| crystal | method | remark | log₁₀ of the upper-bound high-pressure-limit rate coefficient in s⁻¹ at 200 °C | log₁₀ of the upper-bound high-pressure-limit rate coefficient in s⁻¹ at 300 °C | log₁₀ of the upper-bound high-pressure-limit rate coefficient in s⁻¹ at 400 °C |
|---|---|---|---|---|---|
| gas-phase reaction GaMe2(O2CH) → GaMe2 + O2CH | a collision-limit estimate on ωB97M(2)//PBE0-D3(BJ) | not checked against measurements | -35.5 | -25.9 | -19.2 |
| gas-phase reaction LaCl2(OH) → LaCl2 + OH | a collision-limit estimate on r2SCAN-D4//PBE0-D3(BJ) | not checked against measurements | -41.0 | -30.9 | -23.8 |
| the gas-phase reaction In(NMe2)2(OiPr) → In(NMe2)2 + OiPr | a collision-limit estimate on r2SCAN-D4//PBE0-D3(BJ) | not checked against measurements | -9.4 | -4.3 | -0.6 |
| gas-phase reaction TiF4(OH2) → TiF4 + H2O | a collision-limit estimate on PBE0-D3(BJ) | not checked against measurements | 11.4 | 12.1 | 12.7 |